Simulation summary

Compound & Symmetry & Case & Method & Remark & DOS near E$_F$ (about ±0.2 eV) [states/eV per atom] \\
\hline
MgAu$_2$PbSn$_2$ intermetallic & No. 160 & (11$\bar{2}$0) surface, 6.9 Å film & r²SCAN & doubtful & 0.414 \\